molybdenum (Mo) in Im-3m, brittle cleavage along a (100) sheet of In solutes occupying Mo lattice sites, indium sheet concentration 2.52/nm², equivalent to 1 in every 4 primitive planar cells, neutral supercell, split at an interlayer distance of 1.58 Å by r2SCAN+rVV10 on r2SCAN geometries (remark: not checked against measurements; r2SCAN probably overstates the clean faces' magnetism) => Griffith work of fracture after relaxation (both fracture surfaces together) 6.28 J/m²
silicon nitride (Si3N4) in P63/m, mode I cleavage on (11-21), β-Si3N4-type structure, a corrugated cut whose sides interlock by 0.52 Å, with Si outermost on both sides by DFT-r2SCAN (remark: not checked against measurements; a lower structure may be missing; may depend on the slab's thickness) => ideal work of separation to form two surfaces relaxed with (1×1) periodicity 5.95 J/m²
Cu3Sn in Pmmn, mode I cleavage on (100), D0ₐ type, lattice setting b < c < a, cleaved between planes spaced 1.35 Å, mixed Cu-Sn termination on one face and pure Cu on the other by PBEsol on rescaled r2SCAN geometries (remark: not checked against measurements) => ideal work of separation to form two surfaces relaxed with (1×1) periodicity 2.55 J/m², unrelaxed cleavage energy (total for both faces) 2.88 J/m², critical stress σ_c for rigid cleavage, estimated at the r²SCAN peak-stress opening 17.0 GPa
ceria (CeO2) in Fm-3m, mode I cleavage on (311), cubic fluorite phase, cleavage between two adjacent O planes spaced 0.82 Å apart by DFT-r2SCAN (remark: not checked against measurements; the clean faces are a reconstruction, which may need heat to form) => ideal work of separation to form two surfaces relaxed with (1×1) periodicity 2.74 J/m²
ZrB2 in P6/mmm, cleavage on the (10-10) plane, AlB2-type structure, with a stepped cut in a cell of 3.17 × 7.10 Å by DFT-r2SCAN (remark: not checked against measurements; r2SCAN probably overstates the clean faces' magnetism) => relaxed cleavage energy (sum over both faces, most stable structure found in r2SCAN) 7.34 J/m²
rhodium (Rh) in Fm-3m, brittle cleavage along a (111) sheet of Bi solutes occupying Rh lattice sites, bismuth sheet concentration 4.0/nm², equivalent to 1 in every 4 primitive planar cells, neutral supercell, split at an interlayer distance of 2.19 Å by PBEsol on rescaled r2SCAN geometries (remark: not checked against measurements) => Griffith work of fracture after relaxation (both fracture surfaces together) 3.30 J/m²
niobium phosphide (NbP) in I41md, mode I cleavage on (001), NbAs-type, cleaved between atomic layers 1.91 Å apart to give Nb- and P-terminated surfaces by DFT-r2SCAN (remark: not checked against measurements; r2SCAN probably overstates the clean faces' magnetism; the clean faces are a reconstruction, which may need heat to form) => ideal work of separation to form two surfaces relaxed with (1×1) periodicity 3.31 J/m²
rhodium silicide (RhSi) in P213, mode I cleavage on (110), B20-type, cleaved between planes 0.44 Å apart, both surfaces Si terminated by r2SCAN+rVV10 on r2SCAN geometries (remark: not checked against measurements) => ideal work of separation to form two surfaces relaxed with (1×1) periodicity 3.92 J/m², unrelaxed cleavage energy (total for both faces) 4.30 J/m², critical stress σ_c for rigid cleavage, estimated at the r²SCAN peak-stress opening 31.5 GPa
niobium trialuminide (NbAl3) in I4/mmm, mode I cleavage on (101), D0₂₂, 0.87 Å interlayer spacing across the cut, pure-Al outer layer on each face by RPBE on rescaled r2SCAN geometries (remark: not checked against measurements; may be of another magnetic state) => ideal work of separation to form two surfaces relaxed with (1×1) periodicity 3.99 J/m², unrelaxed cleavage energy (total for both faces) 4.10 J/m², critical stress σ_c for rigid cleavage, estimated at the r²SCAN peak-stress opening 24.6 GPa
copper (Cu) in Fm-3m, brittle cleavage along a (100) sheet of Mg solutes occupying Cu lattice sites, magnesium sheet concentration 3.92/nm², equivalent to 1 in every 4 primitive planar cells, neutral supercell, split at an interlayer distance of 1.79 Å by PBEsol on rescaled r2SCAN geometries (remark: not checked against measurements) => Griffith work of fracture after relaxation (both fracture surfaces together) 3.16 J/m²
Ir in Fm-3m, cleavage through a sheet of Pt on Ir sites in the (111) plane, 3.91 Pt per nm² or 1 per 4 primitive cells of the plane, neutral cell, cut between atomic planes 2.22 Å apart by PBEsol on rescaled r2SCAN geometries (remark: not checked against measurements) => Griffith work of fracture after relaxation (both fracture surfaces together) 4.98 J/m²
Ru in P63/mmc, cleavage through a sheet of Te on Ru sites in the (0001) plane, 3.95 Te per nm² or 1 per 4 primitive cells of the plane, neutral cell, cut between atomic planes 2.13 Å apart by DFT-r2SCAN (remark: not checked against measurements) => Griffith work of fracture after relaxation (both fracture surfaces together) 3.85 J/m²
SiC in P63mc, cleavage on the (10-10) plane, wurtzite structure, cut between atomic planes 1.77 Å apart, with Si and C outermost on both sides by HSE06 on r2SCAN geometries (remark: not checked against measurements) => ideal work of separation to form two surfaces relaxed with (1×1) periodicity 5.27 J/m²
disilicon dinitride oxide (Si2N2O) in Cmc21, mode I cleavage on (100), sinoite structure, axes c < b < a, a cut that shares one atomic plane's atoms between the two sides, with O outermost on both sides, reconstructed in a cell of 7.33 × 7.33 Å at 97° by r2SCAN+rVV10 on r2SCAN geometries (remark: not checked against measurements; may depend on the slab's thickness; the clean faces are a reconstruction, which may need heat to form; the slab may have begun to change phase, so it may depend on the thickness) => relaxed cleavage energy (sum over both faces, most stable structure found in r2SCAN) 4.55 J/m²
boron nitride (BN) in F-43m, mode I cleavage on (111), separated into stepped faces in a 5.11 Å by 5.11 Å, 60° simulation cell by HSE06 on r2SCAN geometries (remark: not checked against measurements; may depend on the slab's thickness; the slab has begun to turn into another phase) => relaxed cleavage energy (sum over both faces, most stable structure found in r2SCAN) 8.79 J/m²